hydroxylated α-cristobalite SiO2(101) (single silanols, 4.9 OH/nm²), reaction O-SiH3* + MeNH2 → O-SiH2(NHMe)* + H2 (co-reactant's ligand exchange; following O-H* + SiH3(NiPr2) → O-SiH3* + HNiPr2; the grafted Si is bonded to one O of the surface), periodic cell with a 1.63 nm² cross section / r²SCAN+rVV10 / zero-point energy correction to the activation barrier from the adsorbed state: -0.06 eV / zero-point energy correction to the transition-state energy relative to the separated reactants: 0.02 eV / ZPE correction to the pre-reaction adsorption energy: 0.08 eV / vibrational zero-point energy of the separated products relative to the separated reactants: -0.18 eV